Calculated properties

binary-encounter-Bethe (BEB) theory on Hartree-Fock orbitals with an ωB97M-V threshold gives gaseous InH3(py) (name: trihydrido(pyridine)indium) (remark: not checked against measurements) a maximum total electron-impact ionization cross section of 16.8 Å² and an electron energy at which the ionization cross section peaks of 75 eV.
binary-encounter-Bethe (BEB) theory on Hartree-Fock orbitals with an ωB97M-V threshold predicts that gaseous CHCl3 (name: trichloromethane) has a maximum total electron-impact ionization cross section of 11.1 Å².
binary-encounter-Bethe (BEB) theory on Hartree-Fock orbitals with an ωB97M-V threshold predicts that gaseous SbCl2(OMe) (name: dichloro(methoxo)antimony) (remark: not checked against measurements) has a maximum total electron-impact ionization cross section of 13.9 Å² and an electron energy at which the ionization cross section peaks of 73 eV.
binary-encounter-Bethe (BEB) theory on Hartree-Fock orbitals with an ωB97M-V threshold gives gaseous C2N2 (name: cyanogen) a maximum total electron-impact ionization cross section of 5.49 Å².
binary-encounter-Bethe (BEB) theory on Hartree-Fock orbitals with an ωB97M-V threshold gives gaseous TiCl(NH3) (name: amminechlorotitanium) (remark: not checked against measurements; Hartree-Fock's electronic state may differ from DFT's; a ground state's spin is unsure) a maximum total electron-impact ionization cross section of 11.0 Å² and an electron energy at which the ionization cross section peaks of 66 eV.
binary-encounter-Bethe (BEB) theory on Hartree-Fock orbitals with an ωB97M-V threshold gives gaseous Re(NH2) (name: amidorhenium) (remark: not checked against measurements; Hartree-Fock's electronic state may differ from DFT's) a maximum total electron-impact ionization cross section of 8.32 Å² and an electron energy at which the ionization cross section peaks of 66 eV.
binary-encounter-Bethe (BEB) theory on Hartree-Fock orbitals with an ωB97M-V threshold predicts that gaseous CuCl(PF3) (name: chloro(trifluorophosphine)copper) (remark: not checked against measurements; Hartree-Fock's electronic state may differ from DFT's) has a maximum total electron-impact ionization cross section of 10.8 Å² and an electron energy at which the ionization cross section peaks of 102 eV.
binary-encounter-Bethe (BEB) theory on Hartree-Fock orbitals with an ωB97M-V threshold gives gaseous WF4(NH2) (name: amidotetrafluorotungsten) (remark: not checked against measurements; Hartree-Fock's electronic state may differ from DFT's) a maximum total electron-impact ionization cross section of 9.51 Å² and an electron energy at which the ionization cross section peaks of 112 eV.
binary-encounter-Bethe (BEB) theory on Hartree-Fock orbitals with an ωB97M-V threshold predicts that gaseous Mo(C6H6)2 (name: bis(benzene)molybdenum) (remark: not checked against measurements; Hartree-Fock's electronic state may differ from DFT's) has a maximum total electron-impact ionization cross section of 35.7 Å² and an electron energy at which the ionization cross section peaks of 67 eV.
binary-encounter-Bethe (BEB) theory on Hartree-Fock orbitals with an ωB97M-V threshold predicts that gaseous Ir(PF3) (name: (trifluorophosphine)iridium) (remark: not checked against measurements; Hartree-Fock's electronic state may differ from DFT's) has a maximum total electron-impact ionization cross section of 11.4 Å² and an electron energy at which the ionization cross section peaks of 89 eV.
binary-encounter-Bethe (BEB) theory on Hartree-Fock orbitals with an ωB97M-V threshold gives gaseous Ga(tBu) (name: (tert-butyl)gallium) (remark: not checked against measurements) a maximum total electron-impact ionization cross section of 14.5 Å² and an electron energy at which the ionization cross section peaks of 70 eV.
binary-encounter-Bethe (BEB) theory on Hartree-Fock orbitals with an ωB97M-V threshold predicts that gaseous CF3CH2I (name: 1,1,1-trifluoro-2-iodoethane) (remark: not checked against measurements) has a maximum total electron-impact ionization cross section of 11.1 Å² and an electron energy at which the ionization cross section peaks of 82 eV.
binary-encounter-Bethe (BEB) theory on Hartree-Fock orbitals with an ωB97M-V threshold gives gaseous Cu(CO)3 (name: tricarbonylcopper) (remark: not checked against measurements; Hartree-Fock's electronic state may differ from DFT's) a maximum total electron-impact ionization cross section of 10.4 Å² and an electron energy at which the ionization cross section peaks of 103 eV.
binary-encounter-Bethe (BEB) theory on Hartree-Fock orbitals with an ωB97M-V threshold predicts that gaseous MoCpMe(CO) (name: carbonyl(cyclopentadienyl)(methyl)molybdenum) (remark: not checked against measurements; Hartree-Fock's electronic state may differ from DFT's; a ground state's spin is unsure) has a maximum total electron-impact ionization cross section of 21.1 Å² and an electron energy at which the ionization cross section peaks of 76 eV.
binary-encounter-Bethe (BEB) theory on Hartree-Fock orbitals with an ωB97M-V threshold gives gaseous CrOF3 (name: trifluorooxochromium) (remark: not checked against measurements; its ionization threshold is unsure; Hartree-Fock's electronic state may differ from DFT's) a maximum total electron-impact ionization cross section of 6.43 Å² and an electron energy at which the ionization cross section peaks of 128 eV.
binary-encounter-Bethe (BEB) theory on Hartree-Fock orbitals with an ωB97M-V threshold gives gaseous BBr3(py) (name: tribromo(pyridine)boron) (remark: not checked against measurements) a maximum total electron-impact ionization cross section of 25.1 Å² and an electron energy at which the ionization cross section peaks of 68 eV.
binary-encounter-Bethe (BEB) theory on Hartree-Fock orbitals with an ωB97M-V threshold gives gaseous SiMe2(NHtBu) (name: (tert-butylamido)dimethylsilicon) (remark: not checked against measurements) a maximum total electron-impact ionization cross section of 22.0 Å² and an electron energy at which the ionization cross section peaks of 72 eV.
binary-encounter-Bethe (BEB) theory on Hartree-Fock orbitals with an ωB97M-V threshold predicts that gaseous GaMe3(OMe2) (name: (dimethyl ether)trimethylgallium) (remark: not checked against measurements) has a maximum total electron-impact ionization cross section of 19.5 Å² and an electron energy at which the ionization cross section peaks of 76 eV.
binary-encounter-Bethe (BEB) theory on Hartree-Fock orbitals with an ωB97M-V threshold predicts that gaseous SiCl2(SMe) (name: dichloro(methanethiolato)silicon) (remark: not checked against measurements) has a maximum total electron-impact ionization cross section of 15.3 Å² and an electron energy at which the ionization cross section peaks of 68 eV.
binary-encounter-Bethe (BEB) theory on Hartree-Fock orbitals with an ωB97M-V threshold predicts that gaseous TaOF2 (name: difluorooxotantalum) (remark: not checked against measurements; Hartree-Fock's electronic state may differ from DFT's) has a maximum total electron-impact ionization cross section of 6.91 Å² and an electron energy at which the ionization cross section peaks of 104 eV.
binary-encounter-Bethe (BEB) theory on Hartree-Fock orbitals with an ωB97M-V threshold gives gaseous HCOOH (name: formic acid) a maximum total electron-impact ionization cross section of 4.90 Å².
binary-encounter-Bethe (BEB) theory on Hartree-Fock orbitals with an ωB97M-V threshold gives gaseous ZnMe(tBu) (name: (tert-butyl)(methyl)zinc) (remark: not checked against measurements) a maximum total electron-impact ionization cross section of 16.8 Å² and an electron energy at which the ionization cross section peaks of 76 eV.
binary-encounter-Bethe (BEB) theory on Hartree-Fock orbitals with an ωB97M-V threshold gives gaseous BF3(py) (name: trifluoro(pyridine)boron) (remark: not checked against measurements) a maximum total electron-impact ionization cross section of 14.5 Å² and an electron energy at which the ionization cross section peaks of 96 eV.
binary-encounter-Bethe (BEB) theory on Hartree-Fock orbitals with an ωB97M-V threshold predicts that gaseous Al(vinyl)Cl (name: chloro(vinyl)aluminium) (remark: not checked against measurements) has a maximum total electron-impact ionization cross section of 11.3 Å² and an electron energy at which the ionization cross section peaks of 64 eV.